Calculated properties

Within HSE, Ge2OsSi21O48 [P1] is found to have a calculated band-gap energy of 2.91 eV.

Ag2Al2TeSe3 [C2] was studied in G0W0 with spin-orbit coupling, where its calculated band-gap energy equals 2.42 eV.

Within r²SCAN+rVV10, W2AlSi3 [P3_112] is found to have a calculated band-gap energy of 0.00 eV.

calcium monoaluminate-II was studied in HSEsol, where its calculated band-gap energy equals 6.25 eV.

Within r²SCAN+rVV10, AgAlSiTe4 [I-4] is found to have a calculated band-gap energy of 1.37 eV.

Zr3InN [Pm-3m] was studied in HSE, where its calculated band-gap energy equals 0.00 eV.

Within HSE, BiSe2 (bismuth diselenide) [C2/m] is found to have a calculated band-gap energy of 1.28 eV.

Ag8BiMg16Ga7Te32 [I-42m] was studied in HSEsol, where its calculated band-gap energy equals 1.64 eV.

Within HSE, Ge2Te3 [C2/m] is found to have a calculated band-gap energy of 1.63 eV.

Ag16Ga16Te7SeS24 [C2] was studied in r²SCANh, where its calculated band-gap energy equals 1.97 eV.

Within HSE, Sr2ZnO3 [Cmc2_1] is found to have a calculated band-gap energy of 3.73 eV.

Within HSE, AlRuO4 [P21/c] is found to have a calculated band-gap energy of 1.81 eV.